| Crystal | Symmetry | Functional | Remark | Energy of mixing from GeSi2O6 and SnSi2O6 in the C2 structure [meV/atom] |
|---|---|---|---|---|
| SnGeSi4O12 | C2 | DFT (PBE) | doubtful: it includes the strain energy of another functional's geometry | 2.220 |